Simulation summary

When hexagonal 2H-WSe2 (P63/mmc) with Se sites 2.08% occupied by Sb (6.7×10²⁰ dopants/cm³) (bulk layered crystal, periodic array of neutral dopants, at the undoped r2SCAN+rVV10 lattice, no spin-orbit coupling) is calculated with TASK on r2SCAN+rVV10 geometries (remark: not checked against measurements), the distance of the Fermi level below the top of the valence band when as many holes are added to the undoped host's rigid bands is 0.300 eV and the g(E_F) of the undoped host in the rigid-band model at equal hole concentration is 5.4e+21 per eV per cm³. We ran r2SCAN on an In atom (bonded to 5 O; to 6 O without the defect; 3.95 Å from the defect) at interstitial H (charge +1; as a hydroxyl; nearest metals Ga at 2.4 Å, In at 2.6 Å, In at 2.8 Å, In at 2.9 Å and Zn at 3.2 Å) in a-In–Ga–Zn–O with cation ratio In:Ga:Zn = 10:1:1 (remark: not checked against measurements; a learned potential made the glass; includes a lasting rearrangement of the glass; without the cell's charged background, about 0.2 eV higher per unit of positive charge; with the core hole its sign may differ) and found that its initial-state In 1s core-level binding energy shift relative to the In average in the defect-free film is -0.17 eV and its In 1s BE shift (initial state only, same atom, defective minus pristine) is 0.17 eV. We ran HSE06 on r2SCAN geometries on an O atom (bonded to 4 In; 3.28 Å from the defect) at an O vacancy (charge +2; the missing O was bonded to 4 In; nearest metals In at 2.1 Å, In at 2.3 Å, In at 2.5 Å, In at 2.6 Å and In at 3.3 Å) in amorphous InZnO_x (In/Zn = 2/1) (remark: such values missed their lab check; a learned potential made the glass) and found that its C_Q(¹⁷O) is 2.32 MHz. When a C atom (in C6H5CoO; bonded to H, 2 C and Co; one of 5 alike) of the adsorbed product of the step CoCp(CO)2 → Co(C5H5)(CO)* + CO* on clean Cu(111) (coverage 1.14 per nm²) is calculated with RPBE ΔSCF on r2SCAN+rVV10 geometries (remark: its lab check passed, but had no case like this; not fully relaxed in its magnetic state; the product may have lower forms), the C 1s BE (vs. E_F, one-point calibration to experiment) is 284.31 eV. When the etch step (*N)(*O)2SiF + HF(g) + NH3(g) → (*N)(*O)SiF2 + *OH + NH3(g) (HF breaking the Si-O back bond, with NH3 as the proton's relay) on NH2/OH/NH-terminated a-Si2N2O (1.7, 3.4 and 3.4 groups/nm², respectively) (at the Si that starts bonded to F at 1.59, O at 1.62, O at 1.62 and N at 1.70 Å, whose 1.62 Å bond breaks, 1.18 nm² cell) is calculated with rev-vdW-DF2//r2SCAN+rVV10 (remark: r2SCAN+rVV10 missed its lab check on barriers; a higher saddle may lie on the way; its edge-sharing tetrahedra may be unusually reactive; one patch of a glass that a learned potential made; one site of one small amorphous model; the saddle covers only a later part of the step; the surface is metastable, as it has a lower form), the transition-state energy relative to the separated reactants is -0.90 eV. We ran B3LYP-D4/C-PCM on the aqueous Si(OSiH3)(OH)2-OSiH3 + OH⁻ reaction (Si–O cleavage, SiO2 cluster model) (6 further explicit waters, etchant at 1 mol/L, associative path) (remark: this method missed its lab check) and found that its Gibbs free energy rise ΔG (25 °C, between the two barrier-defining points of ωB97M-V) is 78.9 kJ mol⁻¹. We ran DD-PBE0 on HSE06 geometries on Zr-site Al complexed with an O vacancy defect in HfZrO4 (#7) (polar orthorhombic phase, Hf and Zr in alternate (001) planes, charge 0, spin 1/2, on the O site with 2 Hf and 2 Zr at a mean 2.19 Å, about C1 symmetry, nucleus: O with 2 Hf at 2.14 to 2.23 Å and 2 Zr at 2.16 to 2.24 Å, 2.24 Å from the atom with the most spin) and found that its ¹⁷O isotropic hyperfine coupling constant is -8.10 MHz, its A_dip(¹⁷O) (A∥ = A_iso + 2A_dip) is -3.50 MHz, its ¹⁷O quadrupole coupling constant is -1.28 MHz and its integrated spin magnetization in the atom's Voronoi volume is 0.055 electrons. When Al-site Si complexed with an interstitial H atom in alpha-Al2O3 (#167) (net spin 1 μB at charge -1 and 0 μB at charge -2, in a metastable form at charge -2) is calculated with DD-r2SCAN (remark: such values missed their lab check), the structural relaxation energy of the q = -1 state from the atomic positions of the q = -2 state is 1.88 eV, the Huang-Rhys parameter for charge state -1, from the relaxed geometry of charge state -2 is 25, the ħΩ (charge -1, -1/-2 configuration coordinate) is 69 meV, the structural relaxation energy of the q = -2 state from the atomic positions of the q = -1 state is 1.91 eV, the Huang-Rhys parameter for charge state -2, from the relaxed geometry of charge state -1 is 26 and the ħΩ (charge -2, -1/-2 configuration coordinate) is 67 meV.